| compound | system | method | remark | axial ¹⁸³W hyperfine coupling b (A∥ = a + 2b) [MHz] |
|---|---|---|---|---|
| GaAs (gallium arsenide) | W at an interstitial site, charge +2, spin 1, about C3v symmetry, nucleus: W with 4 Ga at 2.56 to 2.69 Å and 6 As at 2.78 to 2.85 Å, part of the defect and with the most spin | DD-PBE0 on HSE06 geometries | transition-metal guests' couplings missed their lab check; the orbital term is left out, and may be large; the isotropic part lacks core polarization | -9.81 |
| ferroelectric orthorhombic hafnia | W-on-Hf substitution, charge -2, spin 1, about C1 symmetry, nucleus: W with 6 O at 2.09 to 2.32 Å and 1 Hf at 2.88 Å, part of the defect and with the most spin | PBEsol on HSE06 geometries | transition-metal guests' couplings missed their lab check; this charge is never the stable one; the electron may be partly the host's own; the orbital term is left out, and may be large; the isotropic part lacks core polarization | 7.76 |